{"compound": "gas-phase dissociation SbCl3(PMe3) → SbCl2(PMe3) + Cl", "method": "PBE0-D3(BJ)//ωB97X-D3(BJ)", "remark": "not checked against measurements", "bond strength (BDE, 0 K) [eV]": 3.34}
{"compound": "gas-phase dissociation Y(NMe2)2(OH) → Y(NMe2)(OH) + NMe2", "method": "ωB97M-V//ωB97X-D3(BJ)", "remark": "not checked against measurements", "bond strength (BDE, 0 K) [eV]": 3.54}
{"compound": "the gas-phase dissociation LaCp2(SiH3) → LaCp2 + SiH3", "method": "r2SCAN-D4//ωB97X-D3(BJ)", "remark": "not checked against measurements", "bond strength (BDE, 0 K) [eV]": 2.37}
{"compound": "gas-phase dissociation Zr(NCO)(NMe2)3 → Zr(NCO)(NMe2)2 + NMe2", "method": "B2GP-PLYP-D3(BJ)//ωB97X-D3(BJ)", "remark": "not checked against measurements", "bond strength (BDE, 0 K) [eV]": 3.97}
{"compound": "the gas-phase dissociation YCp2(SiH3) → YCp2 + SiH3", "method": "ωB97M-V//ωB97X-D3(BJ)", "remark": "not checked against measurements", "bond strength (BDE, 0 K) [eV]": 2.92}
{"compound": "gas-phase loss of an Cl atom from ScCl3(py), giving ScCl2(py)", "system": "py: pyridine", "method": "r2SCAN-D4//ωB97X-D3(BJ)", "remark": "not checked against measurements", "bond strength (BDE, 0 K) [eV]": 5.31}
{"compound": "LaCl3(CO)(g) dissociating to LaCl3(g) and CO(g)", "method": "CCSD(T)//ωB97X-D3(BJ)", "remark": "not checked against measurements", "bond strength (BDE, 0 K) [eV]": 0.47}
{"compound": "the gas-phase dissociation SeH(OSiMe3) → Se(OSiMe3) + H", "method": "ωB97M-V//ωB97X-D3(BJ)", "remark": "not checked against measurements", "bond strength (BDE, 0 K) [eV]": 2.93}